Computed values

[r2SCAN meta-GGA] UCoNi [Imma]: bulk modulus = 146 GPa
[phonons alone in PBEsol, with the spins held in order, at 300 K] ScFe4Al8 [I4/mmm]: electron MFP for e-ph scattering ℓ_e-ph(300 K) = 10.1 nm, phonon contribution to the electrical resistivity at 300 K = 21.18 micro-ohm cm
[HSE06 hybrid DFT] TlCuHfSe3 [Cmcm]: V/N = 24.2 Å³ per atom
[Boltzmann equation in r²SCAN+rVV10] InGaS3 [Cmc2_1]: Wigner coherence term as a fraction of the total lattice thermal conductivity at 300 K (r2SCAN, Boltzmann transport) = 2.00 %, ratio of maximum to minimum directional lattice thermal conductivity at 300 K from the Boltzmann transport equation with the r2SCAN functional = 5.75, lattice thermal conductivity along the least conductive direction at 300 K (BTE, r2SCAN) = 1.43 W/m·K, mean phonon Γ/ω at 300 K (r2SCAN BTE) = 2.00 %, average lattice thermal conductivity at 300 K (r2SCAN+rVV10) = 5.59 W/m·K
[r2SCAN meta-GGA] Cd11In(112) surface [I4_1/amd]: surface energy per unit area = 0.52 J/m²
[r2SCAN meta-GGA] ZrTi2PdO [Cmcm], spin-orbit: if heavy: phonon-limited resistivity at 300 K along the most conductive direction (r2SCAN, with any spin-orbit correction) = 52.92 micro-ohm cm, resistivity along the most resistive direction divided by that along the least resistive (r²SCAN, any spin-orbit correction included) = 1.73, ρ_ph(77 K) from Ziman's formula (r2SCAN, with any SOC correction) = 10.62 micro-ohm cm, phonon-limited (1/ρ)(dρ/dT) at T = 300 K = 0.373 % per K, Drude relaxation time at 300 K (r2SCAN, with any spin-orbit correction) = 8.9 fs, Drude plasma energy at the r2SCAN level, with any correction for the spin-orbit interaction = 2.78 eV
[r²SCAN+U] Ba2SrCoV2F14 [C2/c]: density = 4.66 g/cm^3, decomposition energy (negative if stable) = 2 meV per atom
[r²SCAN+U, with HSE06's ε∞] BaHo2NiO5 [Immm]: ω_max(Γ) with LO–TO splitting = 817 cm^-1